DFT results

formula & system & functional & remark & theoretical mean energy of the second-lowest majority-spin Mn d level in the gap (above the valence band edge) [eV] & theoretical bottom of the second-lowest majority-spin Mn d level in the gap (above the valence band edge) [eV] & theoretical top of the second-lowest majority-spin Mn d level in the gap (above the valence band edge) [eV] & filling of the second-lowest majority-spin Mn d level in the gap [%] & share on Mn of the second-lowest majority-spin Mn d level in the gap [%] \\
\hline
silicon (space group Fd-3m) substitutionally doped with manganese to 7.7×10²⁰ atoms/cm³ (1.56 atomic percent) & periodic array of neutral dopants, at the undoped r2SCAN lattice, site symmetry -43m, no spin-orbit coupling & LAK on r2SCAN geometries & not checked against measurements; the valence band edge is ill-defined & 0.63 & 0.51 & 0.78 & 1.0 & 29 \\
Zn-site-doped ZnO (P63mc, [Mn]/([Mn]+[Zn]) = 6.25%, N_Mn = 2.6×10²¹ cm⁻³) & periodic array of neutral dopants, at the undoped r2SCAN lattice, no spin-orbit coupling & LAK on r2SCAN geometries & not checked against measurements; the valence band edge is ill-defined & 0.86 & 0.58 & 1.12 & 100 & 68 \\